Computed values

interstitial H near the interface of SiO2 on the polar faces of 4H-SiC (model 3), 3.1 Å into the amorphous SiO2 from interface 1, the Si face, (0001), of 4H-SiC against SiO2, bonded to 1 O at charge +1, bonded to 1 Si at charge -1 | HSE06 (remark: one site in one model; its depth differs with its charge; this method missed its lab check) | transition level above valence band of 4H-SiC (+1/-1) 2.02 eV | transition level below conduction band of 4H-SiC (+1/-1) 1.12 eV | transition level above valence band of amorphous SiO2 (+1/-1) 4.63 eV | transition level below conduction band of amorphous SiO2 (+1/-1) 2.84 eV